1. monoclinic Ga<sub>2</sub>O<sub>3</sub>, Nb<sub>Ga</sub> center, 4i site, fractional coordinates 0.34, 0, 0.19, growth regime where this defect forms most readily: r²SCAN with HSE06 band edges (remark: further charges may be stable) formation energy in the +2 charge state with the Fermi level at the valence band maximum -5.47 eV, formation energy in the +1 charge state with the Fermi level at the valence band maximum -2.35 eV
2. V<sub>4</sub>SnO<sub>12</sub> in C2: r²SCAN root-mean-square displacement of Sn along one axis at 298 K 0.092 Å, root-mean-square displacement of V along one axis at 298 K 0.105 Å, root-mean-square displacement of O along one axis at 298 K 0.140 Å
3. SnAuLi in P6<sub>3</sub>/mmc: r²SCAN lowest plasmon excitation energy 9.63 eV
4. Fe<sub>2</sub>ScBC in Cmcm: r²SCAN+SOC B orbital magnetic moment (spin quantization axis along b) -0.004 Bohr magnetons, orbital moment of Fe for a-axis magnetisation 0.026 Bohr magnetons, orbital moment of B for a-axis magnetisation -0.001 Bohr magnetons